DFT results

cubic lanthanum manganite
functional: r²SCAN
shear modulus: 96 GPa
Young's modulus: 248 GPa

Eu2ZnSi3 (space group P6/mmm)
functional: r²SCAN
shear modulus: 55.3 GPa
Young's modulus: 131 GPa

thortveitite-type Mg2As2O7 (space group C2/m)
functional: r²SCAN
shear modulus: 56 GPa
Young's modulus: 146 GPa

Cr3VN4 (space group P-6m2)
functional: PBE
shear modulus: 242 GPa
Young's modulus: 589 GPa

EuMg (space group Pm-3m)
functional: r²SCAN
shear modulus: 17.7 GPa
Young's modulus: 43 GPa

Ti2Pd2In (space group P4/mbm)
functional: r²SCAN
shear modulus: 49 GPa
Young's modulus: 131 GPa

LaNiSn2 (space group Cmcm)
functional: r²SCAN
shear modulus: 39 GPa
Young's modulus: 101 GPa

GdRhSi (space group Pnma)
functional: r²SCAN
shear modulus: 57.5 GPa
Young's modulus: 149 GPa

TbMg (space group Pm-3m)
functional: PBE
shear modulus: 21 GPa
Young's modulus: 53 GPa

CaMg2Bi2 (space group P-3m1)
functional: r²SCAN
shear modulus: 26 GPa
Young's modulus: 64 GPa

alpha-MoB2 (space group P6/mmm)
functional: PBE
shear modulus: 165 GPa
Young's modulus: 420 GPa
experiment: MoB2 (phase not stated): Young's modulus 569 GPa

LaMo4N5 (space group P4/mmm), no spin
functional: r²SCAN
shear modulus: 168 GPa
Young's modulus: 411 GPa

ordered Cd0.25Zn0.75S (space group P-43m)
functional: r²SCAN
shear modulus: 29 GPa
Young's modulus: 77 GPa

K3Ag3As2 (space group R-3m)
functional: r2SCAN+rVV10
shear modulus: 14 GPa
Young's modulus: 35 GPa

Mg4PdO5 (space group C2/m)
functional: PBE
shear modulus: 95 GPa
Young's modulus: 234 GPa

Pa2CuGa6 (space group Fm-3m)
functional: r²SCAN
shear modulus: 42 GPa
Young's modulus: 110 GPa